According to DD-PBE0 on HSE06 geometries, a Cu_i center in low quartz (SiO2) (charge 0, spin 1/2, about C2 symmetry, nucleus: Cu with 2 O at 2.15 to 2.16 Å and 1 Si at 2.33 Å, part of the defect and with the most spin) (remark: transition-metal guests' couplings missed their lab check; this charge is never the stable one; the orbital term is left out, and may be large) has an anisotropic part (A∥ − A_iso)/2 of the ⁶³Cu hyperfine interaction of 31.5 MHz.
At the r²SCAN on HSE06 geometries level, the (Cu_Zn + V_Zn) complex in wurtzite ZnO (space group P63mc, no. 186) (charge -1, spin 1, about Cs symmetry, nucleus: Cu with 4 O at 1.82 to 1.93 Å, part of the defect and with the most spin) (remark: transition-metal guests' couplings missed their lab check; the orbital term is left out, and may be large) shows an anisotropic part (A∥ − A_iso)/2 of the ⁶³Cu hyperfine interaction of 7.22 MHz.
At the r²SCAN on HSE06 geometries level, a Cu_Hf center in ordered Hf0.5Zr0.5O2 (space group Pc, no. 7) (polar orthorhombic phase, Hf and Zr in alternate (001) planes, charge -1, spin 1, about C1 symmetry, nucleus: Cu with 5 O at 1.93 to 2.09 Å, part of the defect and with the most spin) (remark: transition-metal guests' couplings missed their lab check; the orbital term is left out, and may be large) shows an anisotropic part (A∥ − A_iso)/2 of the ⁶³Cu hyperfine interaction of 18.2 MHz.